First-principles data

| Crystal | Functional | Remark | Thermochemical threshold energy at 0 K [eV] |
|---|---|---|---|
| gas-phase ion-pair formation e⁻ + HfCpMe → HfCp⁺ + CH3⁻ + e⁻ | B2GP-PLYP-D3(BJ)//ωB97X-D3(BJ) | not checked against measurements; a ground state's spin is unsure | 9.07 |